clean W(110), bis(tert-butylimido)bis(dimethylamido)molybdenum adsorbed on a full inhibitor layer of pyridine (bound by pyridine → C5H4N* + ½ H2; 4.7 per nm²), less one molecule per cell,, 1.48 nm² supercell
functional: transition-state theory on rev-vdW-DF2//r2SCAN+rVV10
remark: not checked against measurements; with estimated vibrations
k_B T² d ln k_des/dT for molecular desorption at 250 °C: 0.91 eV
log10(k_des/s⁻¹) for molecular desorption at 150 °C: 8.8
log10(k_des/s⁻¹) for molecular desorption at 250 °C: 10.9
log10(k_des/s⁻¹) for molecular desorption at 350 °C: 12.3

zinc-blende Si0.5Ge0.5, germanium–silicon divacancy, an ordered alloy, charge -2, spin 1, about Cs symmetry, nucleus: Ge with 3 Si at 2.41 to 2.44 Å, 3.41 Å from the atom with the most spin
functional: r2SCAN on HSE06 geometries
remark: the isotropic part lacks core polarization
a_iso(⁷³Ge): -105 MHz
⁷³Ge anisotropic hf coupling A_aniso (A∥ = A_iso + 2A_aniso): -4.83 MHz

α-quartz SiO2 (P3221), interstitial Pd, with the pure elements as reservoirs
functional: rev-vdW-DF2 with HSE06 band edges
remark: a lower state may be missing; not checked against measurements
formation energy with the Fermi level at midgap: 3.70 eV
equilibrium charge state for a mid-gap Fermi level: 1 e

HN(CH3)2 on the Mo/Si-terminated (110) surface of tetragonal MoSi2
functional: r2SCAN+rVV10//rev-vdW-DF2
remark: the same calculation in rev-vdW-DF2 missed its lab check
ΔE_ads (negative for stable adsorption): -1.43 eV
formation energy relative to CH4(g), NH3(g) and H2(g): 0.68 eV